Simulation summary

1. (1 0 0) Sc<sub>8</sub>O<sub>7</sub>N surface (space group Fm-3m): r2SCAN surface energy per unit area 1.2 J m-2
2. ordered Hg<sub>0.5</sub>Zn<sub>0.5</sub>Se (space group Pna2<sub>1</sub>), temperature: 300: Boltzmann equation in PBEsol (remark: without scattering by electrons) directionally averaged lattice thermal conductivity κ<sub>l</sub> at room temperature from the phonon BTE with PBEsol force constants 1.28 W/(m·K), lowest directional κ<sub>L</sub> at room temperature from the PBEsol phonon Boltzmann transport equation 1.22 W/(m·K), ratio of highest to lowest directional lattice thermal conductivity at room temperature from the Boltzmann transport equation with PBEsol 1.13
3. (0 2 3) pseudobrookite magnesium dititanate surface: r2SCAN+rVV10 surface energy per unit area 1.0 J m-2
4. (0 0 1) Zr<sub>5</sub>Pt<sub>2</sub>Au<sub>3</sub>In<sub>3</sub>Sn<sub>2</sub> surface (space group Imm2): r2SCAN (remark: may be polar) surface energy per unit area 1.8 J m-2